CaS2Sr (#194) was studied in r²SCAN+rVV10, where its volume equals 24.9 Å3/atom.

Cu2Pd9Zn (#123) was studied in r²SCAN, where its volume equals 14.3 Å3/atom.